- CoH(PF₃)₃(a) → Co(PF₃)₃(a) + H(a) on CoAl(110)-Al/Co: harmonic transition-state theory on optB88-vdW//rev-vdW-DF2 (remark: the same calculation in rev-vdW-DF2 missed its lab check on barriers; the program warned about an electronic state; a reactant or product has no intact minimum) log10 of the backward rate constant in s⁻¹ (300 °C, per site at unit coverages) 9.2